Computed values

Zr2Fe3Be (space group No. 194); r²SCAN; formation energy per atom: -0.2 eV/atom
V7O3 (space group No. 12), no spin; r²SCAN; formation energy per atom: -1.3 eV/atom
LiNiRuO4 (space group No. 13); r²SCAN+U; formation energy per atom: -1.4 eV/atom
Ni21Ge2B6 (space group No. 225); r²SCAN; formation energy per atom: -0.3 eV/atom
MnSiO3 clinopyroxene; r²SCAN+U+rVV10; formation energy per atom: -2.7 eV/atom; vs lab value: MnSiO3 (rhodonite, P-1): formation enthalpy -2.7395 eV/atom (298.15 K)
KCoO2 (space group Pna21); r²SCAN+U; formation energy per atom: -1.4 eV/atom
RaNiMn2O6 (space group No. 162); r²SCAN; formation energy per atom: -2.1 eV/atom
Li3NbO4 (space group No. 62); HSE06; formation energy per atom: -2.5 eV/atom